Calculated properties

rVV10 predicts that HfTaS₂Se₂ in #12 has a lowest zone-center optical phonon frequency (negative if imaginary) of 65.76 cm^-1. PET-OMat-S (machine-learned potential) gives Y₂ZrN₃ in #164 a lowest zone-center optical phonon frequency (negative if imaginary) of 126.3 cm^-1. MACE-MPA-0 (machine-learned potential) predicts that MgZrRhZn in #216 has a lowest zone-center optical phonon frequency (negative if imaginary) of 97.16 cm^-1. MACE-MPA-0 (machine-learned potential) predicts that Zr4Mn in I4/m has a lowest zone-center optical phonon frequency (negative if imaginary) of 63.56 cm^-1.